First-principles data

(11-20)-oriented ZnGeCSe surface in R3m, #160, film 3.5 angstroms in thickness by vdW-DF2 → IP 5.31 eV
CuGaSSe in P3m1, (11-20) surface, 7.7 Å film by PBEsol → IP 5.17 eV
ZrS2, sheet by HSE06 → IP 6.97 eV
(111)-oriented cubic strontium fluoride surface in Fm-3m, #225, film 13.5 angstroms in thickness by PBEsol+D3(BJ) → IP 7.70 eV [measured: SrF2 (Fm-3m): ionisation energy = 10.96 eV (printed as work function, Fermi energy plus half the gap)]
3R-molybdenum ditelluride in R3m, #160, free-standing 2D crystal, N = 4 layers by LDA (remark: doubtful) → IP 4.97 eV [measured: MoTe2 (P63/mmc): ionisation energy = 4.9 eV ((0001) face, photoemission)]
(11-20)-oriented ordered Mg0.5Zn0.5O surface in R-3m, #166, film 7.6 angstroms in thickness by PBE → IP 4.72 eV
(110)-oriented zinc-blende gallium nitride surface in F-43m, #216, film 9.7 angstroms in thickness by HSE06@PBE → IP 6.64 eV [measured: GaN (P63mc): ionisation energy = 7.5 eV (p-type; sum of electron affinity and band gap)]
LuNbO4 (lutetium niobate) in P21, #4, (001) facet, film 5.3 angstroms in thickness by PBE → IP 3.87 eV